Simulation summary

## 4H-SiC, Fe(Si), Wyckoff 2b site, 4-fold coordinated by C, mean neighbour distance 1.89 Å
HSE06 results
nearest-neighbor Fe-C distance (charge state +1): 1.93 Å
magnitude of the Fe displacement from its lattice site for defect charge +1: 0.02 Å
nearest-neighbor Fe-C distance (charge state 0): 1.97 Å
magnitude of the Fe displacement from its lattice site for defect charge 0: 0.01 Å
nearest-neighbor Fe-C distance (charge state -2): 2.04 Å
magnitude of the Fe displacement from its lattice site for defect charge -2: 0.01 Å